Computed values

At the r²SCAN level, a Zn atom (bonded to 5 O; 3.24 Å from the defect) at interstitial H (charge -1; as a hydroxyl; nearest metals Zn at 2.4 Å, Zn at 2.6 Å, Zn at 2.7 Å, Zn at 2.7 Å and Zn at 2.7 Å) in amorphous Ga-Zn-O with Ga:Zn = 1:5 (remark: not checked against measurements; a learned potential made the glass; metals trap two of the electrons, and in HSE06 such forms are almost never as stable as charge +1; includes a lasting rearrangement of the glass; without the cell's charged background, about 0.2 eV higher per unit of positive charge; with the core hole its sign may differ) shows a Zn 1s binding energy shift in the initial-state approximation, relative to the Zn mean in the pristine film of -0.60 eV and a Zn 1s binding energy shift without final-state effects, relative to the same atom in the absence of the defect of -0.32 eV.